{"compound": "amorphous Ga-Zn oxide (Ga:Zn = 2:1)", "system": "O atom (bonded to 1 Ga and 2 Zn; 2.25 Å from the defect) at an O vacancy holding one H (charge -1; as H on metal; the missing O was bonded to 2 Ga and 1 Zn; nearest metals Ga at 1.4 Å, Zn at 1.5 Å, Ga at 2.1 Å, Zn at 3.1 Å and Ga at 3.3 Å)", "method": "HSE06 on r2SCAN geometries", "remark": "such values missed their lab check; a learned potential made the glass; metals trap two of the electrons, and in HSE06 such forms are almost never as stable as charge +1", "¹⁷O quadrupolar coupling constant C_Q [MHz]": 4.65}
{"compound": "an adatom of Bi on free-standing monolayer 2H-MoTe2", "method": "r2SCAN+rVV10", "remark": "not checked against measurements", "formation energy for q = 0 with μ_Bi = E(bulk Bi) [eV]": 2.17}
{"compound": "m-HfO2 (-101) slab in vacuum (P21/c, 8 cation layers)", "system": "HF adsorbed on both faces, 1 per 35 Å² on each", "method": "r2SCAN on r2SCAN+rVV10 geometries", "remark": "not checked against measurements", "surface formation energy (mean of both faces, relative to the crystal and free HF at 0 K) [J m-2]": 0.4, "E_rel w.r.t. monoclinic P21/c bulk and HF(g) at 0 K [meV per cation]": 111.9, "reaction energy per HF taken up by the bare film (negative if exothermic) [eV]": -2.602}
{"compound": "amorphous In-Ga-Zn oxide (In:Ga:Zn = 4:1:1)", "system": "In atom (bonded to 5 O; 2.56 Å from the defect) at interstitial H (charge -1; as a hydroxyl; nearest metals Ga at 2.3 Å, In at 2.4 Å, In at 2.6 Å, Zn at 2.7 Å and In at 2.7 Å)", "method": "r²SCAN", "remark": "such values missed their lab check, which had only other elements; a learned potential made the glass; metals trap two of the electrons, and in HSE06 such forms are almost never as stable as charge +1", "C_Q(¹¹⁵In) [MHz]": -311, "EFG asymmetry parameter η": 0.60}